Calculated properties

formula & symmetry & system & method & result \\
\hline
2H-tungsten disulfide & - & Mg interstitial & hybrid DFT (HSE06) & nearest-neighbour Mg–S distance, charge state +2 2.48 Å; nearest-neighbour Mg–S distance, charge state +1 2.48 Å; nearest-neighbour Mg–S distance, charge state 0 2.47 Å \\
wurtzite CdS & P63mc & interstitial Mg & r2SCAN+rVV10 & nearest-neighbour Mg–S distance, charge state +2 2.59 Å \\
3R-molybdenum disulfide & - & Mg interstitial & hybrid DFT (HSE06) & nearest-neighbour Mg–S distance, charge state +1 2.46 Å; nearest-neighbour Mg–S distance, charge state 0 2.44 Å \\